Computed values

Compound	System	Theory	Remark	Result
reaction [TaO(OH)3(H2O)2] + C7H6O3 ⇌ [Ta(C7H4O3)(OH)3(H2O)] + 2 H2O in aqueous solution	ligand, in any protonation state: salicylate	PBE0-D3(BJ)/SMD//B3LYP-D4 with no outer waters	not checked against measurements, and ωB97M-V/SMD's mean absolute error on binding constants is 9.3 log units	log10 equilibrium constant (25 °C) 8.3
SiO2 on Si0.5Ge0.5(001) strained to Si	Si dangling bond (backed by two Si and one Ge, a centre of the Pb family) near the interface, 0.9 Å into the Si0.5Ge0.5 from interface 1, total charge -1, reaction: Si-H + H in a bond of the channel → bare Si + H2	HISS + transition-state theory with a kT/h prefactor	one path at one site in one model; the bonds that change differ from those named; the products have a lower arrangement; the same calculation in HSE06 missed its lab check	log10(k_rev/s⁻¹) with zero-point energy correction at 125 °C 2.6; log10(k_rev/s⁻¹) with zero-point energy correction at 400 °C 7.0